F1 H2 Li3 (Cmcm) by DD-r²SCANH → excess of the least direct gap over the band gap by DD-r2SCANH 0.51 eV
As1 O4 P1 (P2_1) by DD-r²SCANH with spin-orbit coupling → excess of the least direct gap over the band gap by DD-r2SCANH 0.21 eV
Cu1 Ga1 Ge1 S4 (I-4) by DD-r²SCANH with spin-orbit coupling → excess of the least direct gap over the band gap by DD-r2SCANH 0.00 eV
Ca1 H4 K2 (I4/mmm) by DD-r²SCANH → excess of the least direct gap over the band gap by DD-r2SCANH 0.07 eV
Li2CaSiO4 (Pmc21) by DD-r²SCANH → excess of the least direct gap over the band gap by DD-r2SCANH 0.15 eV
Ba1 H4 Mg1 (Cmcm) by DD-r²SCANH with spin-orbit coupling → excess of the least direct gap over the band gap by DD-r2SCANH 0.33 eV
N1 O1 Sc1 Zn1 (P3m1) by DD-r²SCANH with spin-orbit coupling → excess of the least direct gap over the band gap by DD-r2SCANH 0.00 eV
MgSc2O4 (Fd-3m) by DD-r²SCANH → excess of the least direct gap over the band gap by DD-r2SCANH 0.00 eV
Be1 Se2 Zn1 (Cm) by DD-r²SCANH with spin-orbit coupling → excess of the least direct gap over the band gap by DD-r2SCANH 0.00 eV
TlAgTeO3 (Iba2) by DD-r²SCANH with spin-orbit coupling → excess of the least direct gap over the band gap by DD-r2SCANH 0.03 eV
Li2ThN2 (P-3) by DD-r²SCANH with spin-orbit coupling → excess of the least direct gap over the band gap by DD-r2SCANH 0.14 eV
beta-gallium(II) selenide by DD-r²SCANH with spin-orbit coupling → excess of the least direct gap over the band gap by DD-r2SCANH 0.00 eV